First-principles data

Y₅Ni₁₉ in R-3m by DFT (r2SCAN) → states at the Fermi level per eV per atom of its element (Y 4d) 0.36, states at the Fermi level per eV per atom of its element (Ni 3d) 0.66
Ta₂Ni₂Rh in P4/mbm by DFT (r2SCAN) → states at the Fermi level per eV per atom of its element (Ta 5d) 0.36, states at the Fermi level per eV per atom of its element (Ni 3d) 0.21, states at the Fermi level per eV per atom of its element (Rh 4d) 0.20
Co₅Pt in Cmmm by DFT (r2SCAN) → states at the Fermi level per eV per atom of its element (Co 3d) 0.64, states at the Fermi level per eV per atom of its element (Pt 5d) 0.31
Ba₂LaPt in P4/nmm by DFT (r2SCAN) → states at the Fermi level per eV per atom of its element (Ba 5d) 0.63, states at the Fermi level per eV per atom of its element (La 5d) 0.47, states at the Fermi level per eV per atom of its element (La 4f) 0.059, states at the Fermi level per eV per atom of its element (Pt 5d) 0.041
Mg3Ni in Pnma by DFT (r2SCAN) → states at the Fermi level per eV per atom of its element (Ni 3d) 0.43
ZrPtZn3 in P21/m by DFT (r2SCAN) → states at the Fermi level per eV per atom of its element (Zr 4d) 1.27, states at the Fermi level per eV per atom of its element (Pt 5d) 0.25, states at the Fermi level per eV per atom of its element (Zn 3d) 0.014
Ag₅Zn₆Al in Immm by DFT (r2SCAN) → states at the Fermi level per eV per atom of its element (Ag 4d) 0.036, states at the Fermi level per eV per atom of its element (Zn 3d) 0.006, states at the Fermi level per eV per atom of its element (Al 3p) 0.40
LiRuAs in P4/nmm by DFT (r2SCAN) → states at the Fermi level per eV per atom of its element (Ru 4d) 0.73, states at the Fermi level per eV per atom of its element (As 4s) 0.003, states at the Fermi level per eV per atom of its element (As 4p) 0.15
Sr₂NiO₃Cl in P4/nmm by r2SCAN+U → states at the Fermi level per eV per atom of its element (Sr 4d) 0.016, states at the Fermi level per eV per atom of its element (Ni 3d) 0.27, states at the Fermi level per eV per atom of its element (O 2p) 0.31, states at the Fermi level per eV per atom of its element (Cl 3p) 0.014
TlCuScSe3 in P21/m by r2SCAN+rVV10 → states at the Fermi level per eV per atom of its element (Tl 6s) 0.15, states at the Fermi level per eV per atom of its element (Tl 6p) 0.025, states at the Fermi level per eV per atom of its element (Cu 3d) 0.56, states at the Fermi level per eV per atom of its element (Sc 3d) 0.14, states at the Fermi level per eV per atom of its element (Se 4p) 0.56
BaNi in R-3m by r2SCAN+rVV10 → states at the Fermi level per eV per atom of its element (Ba 5d) 0.69, states at the Fermi level per eV per atom of its element (Ni 3d) 0.37
YCoBC in P4/nmm by DFT (r2SCAN) → states at the Fermi level per eV per atom of its element (Y 4d) 0.19, states at the Fermi level per eV per atom of its element (Co 3d) 1.47, states at the Fermi level per eV per atom of its element (B 2p) 0.14, states at the Fermi level per eV per atom of its element (C 2p) 0.21
RhGe₁₃Si₁₇P in Pm by DFT (r2SCAN) → states at the Fermi level per eV per atom of its element (Rh 4d) 0.36, states at the Fermi level per eV per atom of its element (Ge 4s) 0.003, states at the Fermi level per eV per atom of its element (Ge 4p) 0.013, states at the Fermi level per eV per atom of its element (Si 3p) 0.023, states at the Fermi level per eV per atom of its element (P 3p) 0.33
V₅MoMn₄ in P4/mmm by DFT (r2SCAN) → states at the Fermi level per eV per atom of its element (V 3d) 0.41, states at the Fermi level per eV per atom of its element (Mo 4d) 0.24, states at the Fermi level per eV per atom of its element (Mn 3d) 0.27
Ni2PtAl in I-4m2 by DFT (r2SCAN) → states at the Fermi level per eV per atom of its element (Ni 3d) 1.80, states at the Fermi level per eV per atom of its element (Pt 5d) 0.56, states at the Fermi level per eV per atom of its element (Al 3p) 0.22
CaPdP in P-6m2 by DFT (r2SCAN) → states at the Fermi level per eV per atom of its element (Ca 3d) 0.22, states at the Fermi level per eV per atom of its element (Pd 4d) 0.42, states at the Fermi level per eV per atom of its element (P 3p) 0.67
DyCo₁₂B₆ in R-3m by DFT (r2SCAN) → states at the Fermi level per eV per atom of its element (Dy 5d) 0.27, states at the Fermi level per eV per atom of its element (Co 3d) 0.74, states at the Fermi level per eV per atom of its element (B 2p) 0.16
HfIn in P4/mmm by DFT (r2SCAN) → states at the Fermi level per eV per atom of its element (Hf 5d) 0.81, states at the Fermi level per eV per atom of its element (In 5s) 0.020, states at the Fermi level per eV per atom of its element (In 5p) 0.16
Zr₃PdS in Cmcm by DFT (r2SCAN) → states at the Fermi level per eV per atom of its element (Zr 4d) 0.97, states at the Fermi level per eV per atom of its element (Pd 4d) 0.27, states at the Fermi level per eV per atom of its element (S 3p) 0.054
BaAu₁₁Ga in C2/m by DFT (r2SCAN) → states at the Fermi level per eV per atom of its element (Ba 5d) 0.33, states at the Fermi level per eV per atom of its element (Au 5d) 0.072, states at the Fermi level per eV per atom of its element (Ga 4s) 0.086, states at the Fermi level per eV per atom of its element (Ga 4p) 0.42
CrRhSe4 in C2/m by r2SCAN+rVV10 → states at the Fermi level per eV per atom of its element (Cr 3d) 0.42, states at the Fermi level per eV per atom of its element (Rh 4d) 0.65, states at the Fermi level per eV per atom of its element (Se 4p) 0.58
PdAsTe₄ in P2/m by r2SCAN+rVV10 → states at the Fermi level per eV per atom of its element (Pd 4d) 0.24, states at the Fermi level per eV per atom of its element (As 4s) 0.14, states at the Fermi level per eV per atom of its element (As 4p) 0.093, states at the Fermi level per eV per atom of its element (Te 5s) 0.016, states at the Fermi level per eV per atom of its element (Te 5p) 0.63
Ni₂Pd₃Cu₄ in C2/m by DFT (r2SCAN) → states at the Fermi level per eV per atom of its element (Ni 3d) 1.14, states at the Fermi level per eV per atom of its element (Pd 4d) 0.39, states at the Fermi level per eV per atom of its element (Cu 3d) 0.18
Tl₃AlCr₂Se₆ in C2/m by DFT (r2SCAN) → states at the Fermi level per eV per atom of its element (Tl 6s) 0.008, states at the Fermi level per eV per atom of its element (Tl 6p) 0.046, states at the Fermi level per eV per atom of its element (Al 3p) 0.002, states at the Fermi level per eV per atom of its element (Cr 3d) 0.075, states at the Fermi level per eV per atom of its element (Se 4p) 0.029
YSc₂IrO₈ in Cmmm by DFT (r2SCAN) → states at the Fermi level per eV per atom of its element (Y 4d) 0.017, states at the Fermi level per eV per atom of its element (Sc 3d) 0.026, states at the Fermi level per eV per atom of its element (Ir 5d) 0.65, states at the Fermi level per eV per atom of its element (O 2p) 0.17
MgCoRhSi in F-43m by DFT (r2SCAN) → states at the Fermi level per eV per atom of its element (Co 3d) 0.35, states at the Fermi level per eV per atom of its element (Rh 4d) 0.29, states at the Fermi level per eV per atom of its element (Si 3p) 0.22
La2MgPd4Al3 in P-4m2 by DFT (r2SCAN) → states at the Fermi level per eV per atom of its element (La 5d) 1.15, states at the Fermi level per eV per atom of its element (La 4f) 0.11, states at the Fermi level per eV per atom of its element (Pd 4d) 0.22, states at the Fermi level per eV per atom of its element (Al 3p) 0.84
Pd₃Ge₂ in Cmcm by DFT (r2SCAN) → states at the Fermi level per eV per atom of its element (Pd 4d) 0.18, states at the Fermi level per eV per atom of its element (Ge 4s) 0.077, states at the Fermi level per eV per atom of its element (Ge 4p) 0.33
SrMg₄Pd in Pmma by DFT (r2SCAN) → states at the Fermi level per eV per atom of its element (Sr 4d) 0.96, states at the Fermi level per eV per atom of its element (Pd 4d) 0.10
Ba₂GaAl₄Si₃ in P-4m2 by DFT (r2SCAN) → states at the Fermi level per eV per atom of its element (Ba 5d) 0.33, states at the Fermi level per eV per atom of its element (Ga 4s) 0.084, states at the Fermi level per eV per atom of its element (Ga 4p) 0.28, states at the Fermi level per eV per atom of its element (Al 3p) 0.24, states at the Fermi level per eV per atom of its element (Si 3p) 0.17
LaYCu₂Bi₄ in P4mm by r2SCAN+rVV10 → states at the Fermi level per eV per atom of its element (La 5d) 0.22, states at the Fermi level per eV per atom of its element (La 4f) 0.11, states at the Fermi level per eV per atom of its element (Y 4d) 0.22, states at the Fermi level per eV per atom of its element (Cu 3d) 0.059, states at the Fermi level per eV per atom of its element (Bi 6s) 0.022, states at the Fermi level per eV per atom of its element (Bi 6p) 0.34
Rh3B2 in R-3c by DFT (r2SCAN) → states at the Fermi level per eV per atom of its element (Rh 4d) 0.52, states at the Fermi level per eV per atom of its element (B 2p) 0.11